{"formula": "O3-CoLiO₂", "xc": "LDA", "lowest optical phonon at the zone centre (negative if imaginary) [cm⁻¹]": 259.9}
{"formula": "cubic Rh₂LiAs", "sg": "Fm3̄m", "case": "at a pressure of 6 GPa", "xc": "PET-OMat-S (machine-learned potential)", "lowest optical phonon at the zone centre (negative if imaginary) [cm⁻¹]": 186.5}
{"formula": "zinc-blende CdS", "sg": "F4̄3m", "case": "[111] axis strained uniaxially by +0.75%", "xc": "PET-OMat-S (machine-learned potential)", "lowest optical phonon at the zone centre (negative if imaginary) [cm⁻¹]": 214.8}
{"formula": "Zn3SeTe2", "sg": "I-4m2", "case": "-1.2% uniaxial strain along [001]", "xc": "PBEsol", "lowest optical phonon at the zone centre (negative if imaginary) [cm⁻¹]": 50.63}
{"formula": "corderoite (Hg₃S₂Cl₂)", "xc": "PBE+D3(BJ)", "lowest optical phonon at the zone centre (negative if imaginary) [cm⁻¹]": 29.65}
{"formula": "GeSe", "case": "2D sheet", "xc": "PBEsol", "lowest optical phonon at the zone centre (negative if imaginary) [cm⁻¹]": 75.17}
{"formula": "monoclinic InAg", "sg": "C2/m", "case": "biaxially strained by -3.6% in the (001) plane", "xc": "r2SCAN", "lowest optical phonon at the zone centre (negative if imaginary) [cm⁻¹]": 54.70}
{"formula": "cubic AgLi₃", "sg": "Fm3̄m", "xc": "PW91", "lowest optical phonon at the zone centre (negative if imaginary) [cm⁻¹]": 159.1}
{"formula": "tetragonal ZrSe₂", "sg": "P4₂/nmc", "xc": "PBE", "lowest optical phonon at the zone centre (negative if imaginary) [cm⁻¹]": -49.56}
{"formula": "8H-ZnS", "sg": "P6₃mc", "xc": "PBE", "lowest optical phonon at the zone centre (negative if imaginary) [cm⁻¹]": 33.05, "mean electronic relative permittivity": 5.934, "long-wavelength refractive index (mean over directions)": 2.436, "birefringence (extraordinary less ordinary index)": 0.006, "measured": "ZnS (phase not stated): electronic permittivity 5.13 (square of refractive index), refractive index 2.35 (nominal, over 0.4-20 um); ZnS (wurtzite, P63mc): size of the birefringence 0.004 (single crystal, at 1400 nm)"}
{"formula": "tetragonal V₂LaPbO₅", "sg": "P4/mmm", "xc": "CHGNet 0.3.0 (machine-learned potential)", "lowest optical phonon at the zone centre (negative if imaginary) [cm⁻¹]": -75.44}
{"formula": "M'-YTaO4", "sg": "P2/c", "xc": "PBE", "lowest optical phonon at the zone centre (negative if imaginary) [cm⁻¹]": 108.0, "mean electronic relative permittivity": 4.614, "long-wavelength refractive index (mean over directions)": 2.148}